When the reaction H* + H* → H2(g) (recombinative desorption) at neighbouring atoms of two dimers in one row (Si-H and Si-H) on H-covered Si(001)-2×1 with one Sn atom in place of the first atom's dimer partner (in-plane supercell area 2.36 nm²) is calculated with r2SCAN+rVV10, the transition-state interatomic distance of the H–H bond made in the reaction is 0.81 Å, the R(Si-H) in the transition-state geometry, shorter of the two bonds broken is 2.26 Å, the TS bond length of the longer of the two Si–H bonds that are cleaved is 2.26 Å and the lower bound on the magnitude of the imaginary frequency at the transition state is 335 cm-1.

We ran r2SCAN+rVV10 on the reaction H* + H* → H2(g) (recombinative desorption) at neighbouring atoms of two dimers in one row (Si-H and Si-H) on otherwise adsorbate-free Si(001) 2×1 surface with one Sb atom in the subsurface directly under the adsorption site (in-plane supercell area 2.36 nm²) and found that its transition-state interatomic distance of the H–H bond made in the reaction is 0.81 Å, its R(Si-H) in the transition-state geometry, shorter of the two bonds broken is 2.16 Å, its TS bond length of the longer of the two Si–H bonds that are cleaved is 2.23 Å and its lower bound on the magnitude of the imaginary frequency at the transition state is 193 cm-1.